DFT (r2SCAN) predicts that interstitial S in Ta [Im-3m] has a ΔV_rel, 216-site supercell of 19.1 Å3, a nearest defect atom–Ta distance of 2.24 Å and a Bader charge of the S defect atom of -1.70 e.